DFT results

Calculations on interstitial Cr in Dy2O3 (Ia-3) with HSE06 hybrid DFT (remark: a lower state may be missing; a further charge may be stable; this method missed its lab check) yield a maximum stable charge state, q_max of 4 e and a lowest stable charge state of 0.00 e.
With DD-RSH-CAM, we obtain for Ba_Zn in MgZnSe2 (P-4m2) (chemically ordered alloy) (remark: a lower state may be missing; a further charge may be stable) a maximum stable charge state, q_max of 2 e.
With r2SCAN with HSE06 band edges, we obtain for Li on Y's site in rhombohedral YOF (R-3m) (remark: a further charge may be stable) a maximum stable charge state, q_max of 0.00 e and a lowest stable charge state of -2 e.
With DD-RSH-CAM, we obtain for Li on As's site in As2Se3 (C2/m) (on the 4i site with 6 Se neighbours at a mean 2.68 Å) (remark: a further charge may be stable; this method missed its lab check) a maximum stable charge state, q_max of 0.00 e and a lowest stable charge state of -2 e.
With HSE06 hybrid DFT, we obtain for Se_O in magnesium aluminate spinel (remark: a further charge may be stable) a maximum stable charge state, q_max of 4 e and a lowest stable charge state of 0.00 e.
Calculations on H_i in Bi3SbTe6 (R-3m) (chemically ordered alloy) with HSE06 hybrid DFT (remark: a lower state may be missing; this method missed its lab check) yield a maximum stable charge state, q_max of 1 e and a lowest stable charge state of -1 e.
With HSE06 hybrid DFT, we obtain for Nb_Al in InAlP2 (P-4m2) (remark: a charge may not be stable) a maximum stable charge state, q_max of 2 e.
With r2SCAN with HSE06 band edges, we obtain for B on Zn's site in Zn4SeS3 (P-43m) (an ordered alloy) (remark: a further charge may be stable; this method missed its lab check) a maximum stable charge state, q_max of 1 e and a lowest stable charge state of -1 e.
With r2SCAN+rVV10 with HSE06 band edges, we obtain for I_As in Al2SbAs (P-4m2) (chemically ordered alloy) (remark: a further charge may be stable) a maximum stable charge state, q_max of 2 e and a lowest stable charge state of 0.00 e.
With r2SCAN with HSE06 band edges, we obtain for K_B in cubic boron arsenide (F-43m) (remark: a further charge may be stable) a maximum stable charge state, q_max of 1 e and a lowest stable charge state of -2 e.
Calculations on Au_In in InAl3As4 (P-43m) (chemically ordered alloy) with HSE06 hybrid DFT (remark: a lower state may be missing) yield a maximum stable charge state, q_max of 1 e.
With r2SCAN with HSE06 band edges, we obtain for interstitial Zn in GaAl3P4 (P-43m) (an ordered alloy) (remark: a further charge may be stable; a lower state may be missing) a maximum stable charge state, q_max of 2 e.
Calculations on Zn on Zr's site in ZrO2 (P42/nmc) with r2SCAN with HSE06 band edges (remark: a further charge may be stable) yield a maximum stable charge state, q_max of 0.00 e.
Calculations on Sc on Zn's site in MgZn7Se8 (F-43m) (an ordered alloy, on the 4b site with 4 Se neighbours at a mean 2.47 Å) with HSE06 hybrid DFT (remark: a further charge may be stable; this method missed its lab check) yield a maximum stable charge state, q_max of 1 e and a lowest stable charge state of 0.00 e.
Calculations on Sr_Y in YAG (YAG) (Ia-3d) with DD-RSH-CAM (remark: the carriers may be the host's own; a charge may not be stable; a further charge may be stable; this method missed its lab check) yield a maximum stable charge state, q_max of 1 e.
With DD-RSH-CAM, we obtain for Pt_Ce in cubic ceria (remark: a further charge may be stable) a maximum stable charge state, q_max of 6 e and a lowest stable charge state of -2 e.
With HSE06 hybrid DFT, we obtain for Pd on Sb's site in stibnite Sb2S3 (Pnma) (on the 4c site with 5 S neighbours at a mean 2.70 Å) a maximum stable charge state, q_max of 1 e and a lowest stable charge state of -3 e.
With HSE06 hybrid DFT, we obtain for H_i in Ga7AlAs8 (F-43m) (chemically ordered alloy) (remark: a lower state may be missing) a maximum stable charge state, q_max of 1 e and a lowest stable charge state of -1 e.
With r2SCAN+rVV10 with HSE06 band edges, we obtain for Bi_S in wurtzite cadmium sulfide (remark: a further charge may be stable; this method missed its lab check) a maximum stable charge state, q_max of 3 e and a lowest stable charge state of -1 e.
Calculations on Bi_Si in silicon carbodiimide nitride (Aea2) with HSE06 hybrid DFT (remark: a further charge may be stable; the carriers may be the host's own; a charge may not be stable; this method missed its lab check) yield a maximum stable charge state, q_max of 1 e.
With r2SCAN with HSE06 band edges, we obtain for Pd_i in fluorite calcium fluoride (remark: a lower state may be missing; a further charge may be stable; the carriers may be the host's own; a charge may not be stable) a maximum stable charge state, q_max of 3 e.
Calculations on N on Se's site in rhombohedral Bi2Se3 (R-3m) (on the 6c site with 3 Bi neighbours at a mean 2.85 Å) with r2SCAN+rVV10 with HSE06 band edges (remark: this method missed its lab check) yield a maximum stable charge state, q_max of 0.00 e and a lowest stable charge state of -1 e.